Simulation summary

We ran r²SCAN+rVV10 on a C atom (in C6H12NSi2; bonded to H and Si, and to 3 Ti of the surface; one of 3 alike) of reacted SiMe3(NHSiMe3) (split into C6H12NSi2 (on Ti) and 7 × H (on Ti)) on clean Ti(0001) surface (areal coverage of 0.84 per square nanometer) (remark: other products may be lower) and found that its bond length C-H is 1.11 Å, its bond length C-Si is 1.83 Å, its shortest bond length C-Ti (to the surface) is 2.15 Å, its longest bond length C-Ti (to the surface) is 2.18 Å and its height above the adsorbate-free surface's top heavy atom is 1.6 Å.
When a C atom (bonded to 2 H and 2 C; one of 2 alike) of intact adsorbed Ru(EtCp)2 on unpassivated germanium (100) in the p(2×2) tilted-dimer structure (areal coverage of 0.78 per square nanometer) is calculated with r²SCAN+rVV10 (remark: partly dissociated, with a bond stretched by over 18%), the bond length C-H is 1.10 Å, the shortest bond length C-C is 1.49 Å, the longest bond length C-C is 1.52 Å and the height above the adsorbate-free surface's top heavy atom is 2.6 Å.
We ran r²SCAN+rVV10 on a C atom (in C9H21O3Ti; bonded to H, O and 2 C; one of 3 alike) of reacted Ti(OiPr)4 (split into C9H21O3Ti (on Mo and O) and C3H7O (on Mo)) on p(2×1)-O/Mo(110) (0.5 ML, threefold hollow) (areal coverage of 0.55 per square nanometer) (remark: other products may be lower) and found that its bond length C-H is 1.10 Å, its bond length C-O is 1.45 Å, its bond length C-C is 1.51 Å and its height above the adsorbate-free surface's top heavy atom is 2.0 Å.
When a C atom (bonded to H and 2 C; one of 3 alike) of intact adsorbed MgCp2 on HfO2(-111) (monoclinic, fluorinated, F coverage 18.3 nm⁻²) (areal coverage of 0.76 per square nanometer) is calculated with r²SCAN+rVV10 (remark: the surface is metastable, as it has a lower form; partly dissociated, with a bond stretched by over 18%; a bond of the surface opens), the bond length C-H is 1.08 Å, the shortest bond length C-C is 1.39 Å, the longest bond length C-C is 1.41 Å and the height above the adsorbate-free surface's top heavy atom is 2.6 Å.
When a C atom (bonded to 3 H and C) of intact adsorbed butanal on a-Si2N2O with 1.7 NH2/nm², 3.4 OH/nm² and 3.4 NH/nm² (areal coverage of 0.85 per square nanometer) is calculated with r²SCAN+rVV10 (remark: one small patch, and a learned potential made the glass; the surface is metastable, as it has a lower form), the bond length C-H is 1.09 Å, the bond length C-C is 1.52 Å and the height above the adsorbate-free surface's top heavy atom is 2.3 Å.
When a C atom (in C8H23N4Ta; bonded to 2 H and N) of the adsorbed product of the step O-Ta(NMe2)4* + H → O-Ta(NMe2)3(NMeCH2)* + H2 (earlier: Ta(NMe2)5 binds at O-H and loses NMe2 as HNMe2) on α-cristobalite SiO2(101) with 4.9 Q³ silanols/nm² (areal coverage of 0.61 per square nanometer) is calculated with r²SCAN+rVV10 (remark: the product may have lower forms), the bond length C-H is 1.08 Å, the bond length C-N is 1.34 Å and the height above the adsorbate-free surface's top heavy atom is 4.9 Å.